crystal  system  theory  remark  log10(k1/s⁻¹), forward step, T = 200 °C  log10(k1/s⁻¹), forward step, T = 300 °C  log10(k1/s⁻¹), forward step, T = 400 °C  300 °C reverse rate constant per site at unit coverages, log10(k/s⁻¹)  log10 γ at 300 °C, γ = reaction probability per gas-surface collision
reaction Al(N(CH3)2)2(iPr-amd)* → Al(N(CH3)2)(iPr-amd)* + N(CH3)2* on Al/Cu-terminated θ-CuAl2(101)  iPr-amd: N,N'-diisopropylacetamidinate  harmonic transition-state theory on rev-vdW-DF2  this method missed its lab check on barriers  10.8  11.2  11.4  4.2  0.0